DFT results

Calculations on Co(B) (7-fold site) in α-B (1 out of 48) with PBEsol+DMFT yield a maximum long-time d-shell magnetic moment in the paramagnetic phase of 0.000 Bohr magnetons and a maximum equal-time d-shell moment of 1.325 Bohr magnetons. Calculations on Fe2Ir2Mn2AlGa (P-4m2) with PBEsol+DMFT yield a maximum long-time d-shell magnetic moment in the paramagnetic phase of 2.718 Bohr magnetons and a maximum equal-time d-shell moment of 3.125 Bohr magnetons. Calculations on chi-Co3W with PBEsol+DMFT yield a maximum long-time d-shell magnetic moment in the paramagnetic phase of 0.227 Bohr magnetons, a maximum equal-time d-shell moment of 1.462 Bohr magnetons and a m*/m_band of 1.530. With PBEsol+DMFT, we obtain for Co3Sn2Se2 (R-3m) a maximum long-time d-shell magnetic moment in the paramagnetic phase of 0.236 Bohr magnetons and a maximum equal-time d-shell moment of 1.391 Bohr magnetons.